Calculated properties

substitutional N on an O site near the amorphous Al2O3/amorphous InGaZnO4 interface (5.2 Å into the amorphous Al2O3 from interface 2, at a site bonded to 3 Al) was studied in r²SCAN (remark: one site in one model; includes a wider rearrangement of the stack; not converged with the cell's size; the same calculation in HSE06 missed its lab check), where its effective correlation energy U_eff at charge state +1 equals -0.10 eV and its effective correlation energy U_eff at charge state 0 equals 0.70 eV.
Within HISS, interstitial-type O defect near the boundary of non-crystalline HfO2 on non-crystalline InGaZn4O7 (0.1 Å into the amorphous HfO2 from interface 2, bonded to 1 O at charge +2, bonded to 2 Hf + 1 In at charge -2) (remark: one site in one model; the defect moves or rebonds away from this site; not converged with the cell's size; its depth differs with its charge; the same calculation in HSE06 missed its lab check) is found to have an effective correlation energy U_eff at charge state -1 of -1.96 eV.
substitutional W on an Ga site near the amorphous Al2O3/amorphous InGa3Zn2O8 interface (0.6 Å into the amorphous InGa3Zn2O8 from interface 1, at a site bonded to 4 O) was studied in HISS (remark: one site in one model; includes a wider rearrangement of the stack; a lower state of another sort isn't counted; not converged with the cell's size), where its effective correlation energy U_eff at charge state +2 equals -0.09 eV.
Within HSE06, interstitial H close to the a-SiO2/(-201)-oriented β-Ga2O3 interface (5.2 Å into the β-Ga2O3 from interface 2, bonded to 1 O at charge +1, bonded to 2 Ga at charge -1) (remark: one site in one model; the H stays a proton, with its electrons on the stack's own atoms; this method missed its lab check) is found to have an effective correlation energy U_eff at charge state 0 of -1.39 eV.
an interstitial O atom close to the interface of a-Al2O3 with bixbyite-type In2O3(001) (2.7 Å into the amorphous Al2O3 from interface 2, bonded to 1 Al + 1 In + 1 O at charge +2, bonded to 2 Al + 2 In at charge -2) was studied in TASK (remark: one site in one model; not converged with the cell's size; its depth differs with its charge; the same calculation in HSE06 missed its lab check), where its effective correlation energy U_eff at charge state +1 equals -0.36 eV.
Within HISS, an extra oxygen atom in an interstitial position near the SiO2/SiC(1-100) boundary (4H polytype) (0.1 Å into the amorphous SiO2 from interface 2, bonded to 1 C + 2 Si at charge +2, bonded to 2 Si at charge -2) (remark: one site in one model; its rebonding leaves an atom further out short of a bond; its depth differs with its charge; the same calculation in HSE06 missed its lab check) is found to have an effective correlation energy U_eff at charge state 0 of 2.42 eV and an effective correlation energy U_eff at charge state -1 of -1.05 eV.
substitutional N on an O site near the amorphous HfO2/amorphous InGa3Zn2O8 interface (5.5 Å into the amorphous HfO2 from interface 1, at a site bonded to 4 Hf) was studied in r²SCAN (remark: one site in one model; includes a wider rearrangement of the stack; the same calculation in HSE06 missed its lab check), where its effective correlation energy U_eff at charge state +2 equals 0.82 eV, its effective correlation energy U_eff at charge state +1 equals -0.62 eV and its effective correlation energy U_eff at charge state 0 equals 0.21 eV.
Within TASK, N-on-O substitution near the SiO2/polar GaN interfaces (5.8 Å into the amorphous SiO2 from interface 1, the Ga face, (0001), of GaN against SiO2, at a site bonded to 2 Si) (remark: one site in one model; the same calculation in HSE06 missed its lab check) is found to have an effective correlation energy U_eff at charge state 0 of 2.07 eV.
a Ga vacancy near the interface of pseudomorphic Al0.5Ga0.5N on GaN(0001) (1.6 Å into the Al0.5Ga0.5N from interface 1, the Ga face, (0001), of GaN against Al0.5Ga0.5N, at a site bonded to 4 N) was studied in HISS (remark: one site in one model; the defect moves or rebonds away from this site; a broken-symmetry spin state; the same calculation in HSE06 missed its lab check), where its effective correlation energy U_eff at charge state +2 equals -0.93 eV and its effective correlation energy U_eff at charge state +1 equals 1.01 eV.
Within r²SCAN, Si substituting for C close to the interface between Al2O3 and 4H-SiC(0001) (5.8 Å into the 4H-SiC from interface 2, the C face, (000-1), of 4H-SiC against Al2O3, at a site bonded to 4 Si) (remark: one site in one model; the same calculation in HSE06 missed its lab check) is found to have an effective correlation energy U_eff at charge state +1 of 0.41 eV.
Within r²SCAN, interstitial O near the interface of amorphous HfO2 on amorphous In2O3 (5.0 Å into the amorphous In2O3 from interface 2, bonded to 2 In + 1 O at charge +2, bonded to 3 In at charge -2) (remark: one site in one model; includes a wider rearrangement of the stack; the defect moves or rebonds away from this site; not converged with the cell's size; its depth differs with its charge; the same calculation in HSE06 missed its lab check) is found to have an effective correlation energy U_eff at charge state +1 of -0.77 eV and an effective correlation energy U_eff at charge state 0 of 1.04 eV.
Within TASK, interstitial-type O defect near the boundary of non-crystalline Al2O3 on non-crystalline SiO2 (5.6 Å into the amorphous SiO2 from interface 1, bonded to 1 O + 1 Si at charge +1, bonded to 2 Si at charge -2) (remark: one site in one model; not converged with the cell's size; the same calculation in HSE06 missed its lab check) is found to have an effective correlation energy U_eff at charge state 0 of 3.61 eV and an effective correlation energy U_eff at charge state -1 of -0.92 eV.
Within r²SCAN, O interstitial near the interface of SiO2 and Si0.5Ge0.5(001) strained to Si (1.7 Å into the Si0.5Ge0.5 from interface 1, bonded to 2 Si at charge 0, bonded to 3 Si at charge -2) (remark: one site in one model; its depth differs with its charge; the same calculation in HSE06 missed its lab check) is found to have an effective correlation energy U_eff at charge state -1 of -3.71 eV.
Within HSE06+D3(BJ), an O vacancy near the interface of a-SiO2 on ML MoS2 (4.1 Å into the amorphous SiO2 from interface 1, at a site bonded to 2 Si) (remark: one site in one model; includes a wider rearrangement of the stack; this method missed its lab check) is found to have an effective correlation energy U_eff at charge state +1 of -2.81 eV.
interstitial H near Si3N4 on polar GaN faces (5.0 Å into the amorphous Si3N4 from interface 1, the Ga face, (0001), of GaN against Si3N4, bonded to 1 N at charge +1, bonded to 1 Si at charge -1) was studied in TASK (remark: one site in one model; its depth differs with its charge; the same calculation in HSE06 missed its lab check), where its effective correlation energy U_eff at charge state 0 equals -3.33 eV.
a vacant O site near the interface of the HfO2/SiO2 stack on the (110) face of Si (1.2 Å into the amorphous SiO2 from interface 1, the upper (110) face of Si against SiO2, at a site bonded to 2 Si) was studied in r²SCAN (remark: one site in one model; the defect moves or rebonds away from this site; not converged with the cell's size; the same calculation in HSE06 missed its lab check), where its effective correlation energy U_eff at charge state +1 equals -1.33 eV and its effective correlation energy U_eff at charge state 0 equals 2.57 eV.
Within HSE06 (relaxed in HSE06), (O2)_i in a-GaZnO (Ga:Zn = 5:1) (at a site beside a void where it rests at charge 0 as a triplet O2 molecule, with O bonded to no metal, and O bonded to no metal) (remark: a learned potential made the glass; not checked against measurements, and a related check on crystals missed; one site in one model) is found to have an effective electron–electron correlation energy U of 0.67 eV.
Si_i near the SiO2/Si3N4 interface (6.6 Å into the amorphous Si3N4 from interface 2, bonded to 4 N at charge +4, bonded to 1 H + 2 N + 1 Si at charge -2) was studied in TASK (remark: one site in one model; includes a wider rearrangement of the stack; its rebonding leaves an atom further out short of a bond; the defect moves or rebonds away from this site; not converged with the cell's size; its depth differs with its charge; the same calculation in HSE06 missed its lab check), where its effective correlation energy U_eff at charge state 0 equals 1.44 eV.
arsenic vacancy near the interface of (110)-oriented In0.5Ga0.5As with Al2O3 (7.1 Å into the In0.5Ga0.5As from interface 1, the upper (110) face of In0.5Ga0.5As against Al2O3, at a site bonded to 2 Ga + 2 In) was studied in HSE06 (remark: one site in one model; includes a wider rearrangement of the stack; this method missed its lab check), where its effective correlation energy U_eff at charge state -1 equals 0.69 eV and its effective correlation energy U_eff at charge state -2 equals -0.12 eV.
interstitial H near the interface of amorphous Al2O3 on monolayer WSe2 (0.4 Å into the monolayer WSe2 from interface 2, bonded to 1 O at charge +1, bonded to 1 Al at charge -1) was studied in r2SCAN+rVV10 (remark: one site in one model; includes a wider rearrangement of the stack; not converged with the cell's size; a charge may be bound only by the small cell; its depth differs with its charge; the same calculation in HSE06 missed its lab check), where its effective correlation energy U_eff at charge state 0 equals -2.18 eV.
aluminum vacancy near the interface of (0001)-oriented Al0.25Ga0.75N with Al2O3 (4.1 Å into the Al0.25Ga0.75N from interface 2, the N face, (000-1), of Al0.25Ga0.75N against Al2O3, at a site bonded to 4 N) was studied in HSE06 (remark: one site in one model; the defect moves or rebonds away from this site; not converged with the cell's size; this method missed its lab check), where its effective correlation energy U_eff at charge state +3 equals 0.83 eV.
H interstitial near the Si(001) interface with Si2N2O (0.4 Å into the amorphous Si2N2O from interface 2, bonded to 1 N at charge +1, bonded to 1 N at charge -1) was studied in HSE06 (remark: one site in one model; the H stays a proton, with its electrons on the stack's own atoms; this method missed its lab check), where its effective correlation energy U_eff at charge state 0 equals -0.93 eV.
Within HISS, interstitial O near the interface of amorphous SiO2 on amorphous InGaZnO4 (1.8 Å into the amorphous SiO2 from interface 1, bonded to 2 Si at charge +2, bonded to 2 Si at charge -2) (remark: one site in one model; the same calculation in HSE06 missed its lab check) is found to have an effective correlation energy U_eff at charge state -1 of -0.06 eV.
an interstitial O2 molecule in amorphous In-Ga-Zn oxide (In:Ga:Zn = 2:1:2) (at a site beside a void where it rests at charge 0 as a triplet O2 molecule, with O bonded to no metal, and O bonded to no metal) was studied in HISS (remark: a learned potential made the glass; not checked against measurements, and a related check on crystals missed; one site in one model; includes a lasting rearrangement of the glass), where its effective electron–electron correlation energy U equals -0.77 eV.
N on O's site in amorphous In-Zn oxide (In:Zn = 5:1) (mean over sites) was studied in DD-PBE0 (remark: a learned potential made the glass; not checked against measurements, and a related check on crystals missed; a single hole may be bound too weakly), where its effective electron–electron correlation energy U equals -0.10 eV.
Within r²SCAN, an As vacancy near the Al2O3/In-terminated InAs(001) interface (2.0 Å into the InAs from interface 1, the upper cation-terminated (001) face of InAs against Al2O3, at a site bonded to 4 In) (remark: one site in one model; includes a wider rearrangement of the stack; the defect moves or rebonds away from this site; a charge may be bound only by the small cell; the same calculation in HSE06 missed its lab check) is found to have an effective correlation energy U_eff at charge state -1 of 0.85 eV.
Within HSE06, arsenic vacancy near the interface of (110)-oriented GaAs with HfO2 (7.1 Å into the GaAs from interface 1, the upper (110) face of GaAs against HfO2, at a site bonded to 4 Ga) (remark: one site in one model; the defect moves or rebonds away from this site; this method missed its lab check) is found to have an effective correlation energy U_eff at charge state -1 of 0.77 eV and an effective correlation energy U_eff at charge state -2 of -0.60 eV.
Within r²SCAN, interstitial-type H defect near the boundary of non-crystalline La2O3 on non-crystalline SiO2 (4.0 Å into the amorphous La2O3 from interface 1, bonded to 1 O at charge +2, bonded to 2 La at charge -1) (remark: one site in one model; the H stays a proton, with its electrons on the stack's own atoms; not converged with the cell's size; a charge may be bound only by the small cell; its depth differs with its charge; the same calculation in HSE06 missed its lab check) is found to have an effective correlation energy U_eff at charge state +1 of 3.13 eV.
Within r²SCAN, a near-interfacial V_Si center in an Al2O3-on-Si(001) stack (3.0 Å into the Si from interface 2, the lower (001) face of Si against Al2O3, at a site bonded to 4 Si) (remark: one site in one model; a nearby site is lower; a lower state of another sort isn't counted; a broken-symmetry spin state; the same calculation in HSE06 missed its lab check) is found to have an effective correlation energy U_eff at charge state 0 of 0.47 eV.
interstitial-type H defect near the boundary of non-crystalline La2O3 on non-crystalline HfO2 (5.2 Å into the amorphous HfO2 from interface 1, bonded to 1 O at charge +1, bonded to 3 Hf at charge -1) was studied in r²SCAN (remark: one site in one model; the H stays a proton, with its electrons on the stack's own atoms; the same calculation in HSE06 missed its lab check), where its effective correlation energy U_eff at charge state 0 equals -3.42 eV.
a near-interface V_Ge for HfO2/SiO2 on Si0.75Ge0.25(001) with the in-plane lattice constant of Si (1.7 Å into the Si0.75Ge0.25 from interface 4, the lower (001) face of Si0.75Ge0.25 against SiO2, at a site bonded to 4 Si) was studied in HISS (remark: one site in one model; the defect moves or rebonds away from this site; includes a wider rearrangement of the stack; its rebonding leaves an atom further out short of a bond; not converged with the cell's size; the same calculation in HSE06 missed its lab check), where its effective correlation energy U_eff at charge state +1 equals -0.63 eV.
Within HSE06, V_O near the orthorhombic Hf0.5Zr0.5O2(100)/amorphous Al2O3 interface (1.9 Å into the amorphous Al2O3 from interface 2, at a site bonded to 3 Al) (remark: one site in one model; not converged with the cell's size; a lower structure may be missing; this method missed its lab check) is found to have an effective correlation energy U_eff at charge state +1 of -1.66 eV.